Calculated properties

Compound & Space group & System & Functional & Result \\
\hline
In2Ga3P4Sb & Cm, #8 & - & HSE06 hybrid DFT & formation enthalpy -0.36 eV/atom \\
Sr2Fe2OSe2F2 & I4/mmm, #139 & at 12 GPa & r2SCAN meta-GGA & volume strain εV -12.20 % \\